Simulation summary

Calculations on a neutral C interstitial in Mg3Pt12Ge (P4/mmm) (32-atom cell) with HSE06 yield a density of states within about 0.4 eV of the Fermi level of 0.426 states/eV per atom.

Calculations on TaMoNiAl (F-43m) with HISS (remark: doubtful: the average over energy may be far from the value at the Fermi level itself, and can even change the other way) yield a density of states within about 0.4 eV of the Fermi level of 0.123 states/eV per atom.

With SCAN, we obtain for Br substituting for B in AlB2-type VB2 (P6/mmm) (1 in 16) a density of states within about 0.4 eV of the Fermi level of 0.460 states/eV per atom.

Calculations on Sc<sub>3</sub>N<sub>2</sub> (P-3m1) with LDA yield a density of states within about 0.4 eV of the Fermi level of 0.378 states/eV per atom.